Simulation summary

With DFT-r2SCAN, we obtain for the (001) facet of TiCr2 in P4/nmm a surface energy σ of 1.48 J/m².

Calculations on InPaO4 in P2/c with r²SCANh yield a volume of 12.7 Å3/atom.